Computed values

MoP (molybdenum phosphide) [P-6m2, no. 187], Co-on-P substitution
functional: PBEsol on r2SCAN geometries
local magnetic moment on Co: 0.87 Bohr magnetons

isolated neutral Al–Cd diatomic system, lowest electronic state found, relative to the separate atoms
functional: scalar-relativistic PBE0
remark: not checked against measurements
potential energy of interaction with the atoms 1.1 Å apart: 67.02 eV
potential energy of interaction with the atoms 1.2 Å apart: 43.78 eV
potential energy of interaction with the atoms 1.3 Å apart: 29.33 eV
potential energy of interaction with the atoms 1.4 Å apart: 20.08 eV
potential energy of interaction with the atoms 1.5 Å apart: 13.97 eV
potential energy of interaction with the atoms 1.6 Å apart: 9.673 eV

bare Si(100), with buckled dimers (p(2×2)), C atom (bonded to 2 H, N and C; one of 2 alike) of intact adsorbed HNEt2, coverage 0.85 per nm²
functional: r2SCAN+rVV10
d_C-H: 1.09 Å
d_C-N: 1.50 Å
C–C bond length: 1.51 Å
vertical distance above the highest heavy atom of the adsorbate-free surface: 1.4 Å

aqueous conversion of [NiF2(H2O)4]⁺ (octahedral, doublet) to [NiF2(H2O)4]⁺ (octahedral, quartet)
functional: LC-ωPBE-D3(BJ)/SMD//B3LYP-D4 with no outer waters
remark: not checked against measurements
standard-state Gibbs free energy change (25 °C): 40.0 kJ/mol